DFT results

Al4As3Sb (space group Pmm2), -2.4% (100) biaxial strain by GW (G₀W₀@PBE) → theoretical smallest direct gap 1.435 eV
CaF2 (space group P42/mnm) by HSE06@PBE → theoretical band gap 8.92 eV; vs expt.: CaF2 (Fm-3m): band gap = 11.8 eV (indirect)
Sn3Ge3Si2 (space group P3m1), -0.5% (11-20) biaxial strain by DFT-PBE → theoretical band gap 0.00 eV
TaWMo6 (space group Pm), -0.5% biaxial strain in the (001) plane by DFT-PBEsol → density of states within about 0.2 eV of the Fermi level 0.551 states/eV per atom, energy relative to the unstrained cell 1.200 meV/atom, mean in-plane stress, positive in tension -2.202 GPa
Ca2Ge (space group Fm-3m), +4.5% (001) biaxial strain by DFT-PBE → energy relative to the unstrained cell 31.55 meV/atom, mean in-plane stress, positive in tension 3.436 GPa
CuPt-ordered AlGaAs2 by GFN1-xTB (tight binding) → volume 22.8 Å³/atom
SnSe, sheet by WC → electron affinity 3.61 eV
GeS, sheet, -1.2% biaxial strain in its plane by DFT-PBE (remark: doubtful: it relaxed to a cell whose proportions differ from the given one's by over 8%) → ionization energy 4.88 eV
PtSnS4 (space group P2/m) by DFT-PBE → mean electron mass 0.53 m_e
HgNa3 (space group Fm-3m), at p = 6 GPa by DFT-PBEsol → density of states within about 0.2 eV of the Fermi level 0.382 states/eV per atom, mean Fermi velocity 8.370 10⁵ m/s
YLaGeI2, 2D slab by SevenNet-l3i5 (machine-learned potential) → energy of formation -1.34 eV/atom
TiZrO4 (space group R-3m), at 5 GPa by DFT (LDA) → hole mass (harmonic mean over directions) 0.731 m_e